Compound; System; Method; Remark; Minimum energy thermochemically required for the reaction at 0 K [eV]
the gas-phase dissociative ionization e⁻ + InCl(OtBu) → In(OtBu)⁺ + Cl + 2 e⁻; -; B2GP-PLYP-D3(BJ)//ωB97X-D3(BJ); not checked against measurements; 10.20
NH3⁺ + SnH2 + 2e⁻ fragmentation channel of gas-phase SnH2(NH3) under electron impact; -; B2GP-PLYP-D3(BJ)//ωB97X-D3(BJ); not checked against measurements; 10.86
gas-phase dissociative electron attachment e⁻ + TaCl(OEt) → TaCl⁻ + OEt; -; ωB97M-V//ωB97X-D3(BJ); "not checked against measurements; a ground state's spin is unsure; spin-contaminated; a structure keeps a stray imaginary mode"; 4.23
gas-phase dissociative ionization e⁻ + Zr(MeCp)2Me(OMe) → Zr(MeCp)Me(OMe) + MeCp⁺ + 2 e⁻; -; PBE0-D3(BJ)//ωB97X-D3(BJ); "not checked against measurements; a ground state's spin is unsure"; 11.70
gas-phase dissociative electron attachment e⁻ + TeMe(CF3) → TeMe⁻ + CF3; -; r2SCAN-D4//ωB97X-D3(BJ); not checked against measurements; 0.48
production of SH⁻ plus As(SH) by dissociative attachment of a free electron to vapor-phase As(SH)2; -; r2SCAN-D4//ωB97X-D3(BJ); not checked against measurements; 0.35
gas-phase dissociative ionization e⁻ + Rh(EtCp)(CO)2 → Rh(EtCp)(CO)⁺ + CO + 2 e⁻; -; r2SCAN-D4//ωB97X-D3(BJ); not checked against measurements; 9.15
dissociative electron attachment to gas-phase BBr2 yielding BBr⁻ + Br; -; CCSD(T)//ωB97X-D3(BJ); not checked against measurements; 2.45
the gas-phase dissociative electron attachment e⁻ + ZnMe(OiPr) → ZnMe⁻ + OiPr; -; r2SCAN-D4//ωB97X-D3(BJ); not checked against measurements; 2.92
gas-phase dissociative electron attachment e⁻ + Ga(allyl)3 → Ga(allyl)2 + allyl⁻; -; PBE0-D3(BJ)//ωB97X-D3(BJ); not checked against measurements; 1.89
electron-impact cracking of ReO(OH) gas to Re(OH)⁺ + O + 2e⁻; -; B2GP-PLYP-D3(BJ)//ωB97X-D3(BJ); not checked against measurements; 14.67
dissociative electron attachment to gas-phase ZnHI yielding ZnI⁻ + H; -; PBE0-D3(BJ)//ωB97X-D3(BJ); not checked against measurements; 0.86
ion-pair production in the gas phase (e + O2CH → CO2⁺ + H⁻ + e); parent molecule: the neutral radical of the formato ligand; CCSD(T)//ωB97X-D3(BJ); not checked against measurements; 12.38
gas-phase dissociative electron attachment e⁻ + Zr(OMe)3(SMe) → Zr(OMe)3 + SMe⁻; -; PBE0-D3(BJ)//ωB97X-D3(BJ); not checked against measurements; 1.87
reaction RuH2Cl2(g) + e⁻ → RuH2Cl⁺(g, rearranged) + Cl⁻(g) + e⁻; -; r2SCAN-D4//ωB97X-D3(BJ); "not checked against measurements; a ground state's spin is unsure"; 8.76
gas-phase dissociative ionization e⁻ + WCp(NO) → WCp⁺ + NO + 2 e⁻; -; PBE0-D3(BJ)//ωB97X-D3(BJ); "not checked against measurements; a ground state's spin is unsure"; 10.15